Calculated properties

r²SCAN+rVV10 run on NaB3H8 (Pmn2_1, #31) finished: bandgap pressure coefficient αP = -37.2 meV/GPa, theoretical volumetric deformation potential of the energy gap = 0.69 eV, theoretical volume deformation potential of the minimum direct band gap = 0.89 eV, bulk modulus (K) = 18.4 GPa
r²SCAN+U run on NaFeCrF6 (P321, #150) finished: mean atomic volume = 12.5 Å^3/atom
HSE06 run on V3WO4(PO4)4 (P2, #3) finished: maximum absolute site-projected moment within V spheres = 0.39 μB
r2SCAN run on WRu5Si4 (P4/mmm, #123) finished: nearest-neighbour Ru–Si distance = 2.45 angstrom, nearest-neighbour W–Ru distance = 2.78 angstrom
r2SCAN run on WTe3O12 (P-1, #2) finished: electron mass 20° off the [011] direction = 0.61 m_0, electron mass 13° off the [1−11] direction = 0.79 m_0, electron mass 21° off the [11−1] direction = 1.1 m_0
r2SCAN run on BaCePt2As2 (P-3m1, #164) finished: magnetic moment per atom = 0.13 μB/atom
r2SCAN run on Ce2N2Se (P-3m1, #164) finished: effective mass of conduction electrons within the a–b plane = 5.7 m_0, electron effective mass along the c axis = 3.9 m_0
r²SCAN+rVV10 run on LiAgBr2 (P3m1) finished: average Li Bader charge = 0.90 e, average Ag Bader charge = 0.48 e, average Br Bader charge = -0.69 e